DFT results

HfSe3 (hafnium selenide) (#63), (130) face, Se-terminated, with Se (out of HfSe), Hf (out of HfSe), Se and Se beneath | r²SCAN+rVV10 | calculated gap at face 0.36 eV
SmTiO3 (Pnma), (100) surface, ending in 2 O over Sm | r²SCAN+U (remark: 4f levels left out) | calculated gap at face 1.10 eV